We ran sX-LDA on C14H12N2O4 in P-1 (at 3 GPa) (remark: doubtful) and found that its directionally averaged hole effective mass (harmonic mean) is 1.899 m0. We ran SCAN on Cs4K2SbP in P-6m2 (remark: doubtful) and found that its directionally averaged hole effective mass (harmonic mean) is 1.501 m0. We ran PBEsol on InAl3P4 in Amm2 and found that its directionally averaged hole effective mass (harmonic mean) is 0.297 m0. When GaSiO3 in P-31m (+2.25% shear strain between [1-100] and [0001]) is calculated with BLYP, the directionally averaged hole effective mass (harmonic mean) is 0.532 m0, the strain energy is 0.736 meV atom⁻¹ and the shear stress is 0.844 GPa. We ran LDA on ZrMoWO8 in Cm (remark: doubtful) and found that its directionally averaged hole effective mass (harmonic mean) is 1.940 m0. We ran vdW-DF-cx on Mg2HgZnSe4 in R3m and found that its directionally averaged hole effective mass (harmonic mean) is 0.257 m0. When BaCaTiSe4 in P21/m is calculated with r2SCAN (remark: doubtful), the directionally averaged hole effective mass (harmonic mean) is 1.209 m0. We ran LDA on Tl2SnCl6 in Fm-3m (+0.75% biaxial strain in the (001) plane) (remark: doubtful) and found that its directionally averaged hole effective mass (harmonic mean) is 0.804 m0. When AlO in Imm2 is calculated with r2SCAN, the directionally averaged hole effective mass (harmonic mean) is 1.377 m0. We ran optPBE-vdW on Y2Si2O7 in Fd-3m and found that its directionally averaged hole effective mass (harmonic mean) is 1.487 m0. When MgHgCdS3 in P3m1 (on the lattice of MgHgZnS3) is calculated with LDA, the directionally averaged hole effective mass (harmonic mean) is 0.288 m0. We ran PBEsol on NaSrSbCl6 in P312 and found that its directionally averaged hole effective mass (harmonic mean) is 1.322 m0, its Voigt–Reuss–Hill shear modulus is 6.58 GPa, its polycrystalline Young's modulus (Hill) is 17.55 GPa, its C11 is 32.34 GPa and its C12 is 18.77 GPa.